Q: What does RPBE give for the (1 0 0) facet of anticotunnite magnesium silicide?
A: The Cl adsorption energy (RPBE) is -1.83 eV.

Q: What does RPBE give for the (0001) facet of rhombohedral CoBe$_{3}$Al$_{2}$ intermetallic in No. 166?
A: The Cl adsorption energy (RPBE) is -1.78 eV, the *OH adsorption energy ΔE from RPBE is -1.92 eV and the RPBE adsorption energy difference ΔE_Cl − ΔE_OH is 0.14 eV.